First-principles data

Meep, on r2SCAN gives La4IrO7 [C2/m] a wire-grid extinction ratio at 248 nm of 11.7 dB and a wire-grid transmittance at 248 nm of 66 %. an index that was given by hand gives InTaS2 [P-6m2] (gap: HSE06, wavelength: 248, period: 100, width: 30, height: 150) (remark: with an index that was given by hand) a wire-grid extinction ratio at 248 nm of 41.9 dB, a wire-grid transmittance at 248 nm of 42 %, a film's refractive index n at 248 nm of 2.73 and a film's extinction coefficient k at 248 nm of 1.41. Meep, on r2SCAN gives Sr2Au5Zn5 [Cmmm] a wire-grid extinction ratio at 248 nm of 15.6 dB and a wire-grid transmittance at 248 nm of 40 %. Meep, on r2SCAN+rVV10 gives Sb5Se5S2 [C2/m] a wire-grid extinction ratio at 248 nm of 22.8 dB and a wire-grid transmittance at 248 nm of 47 %.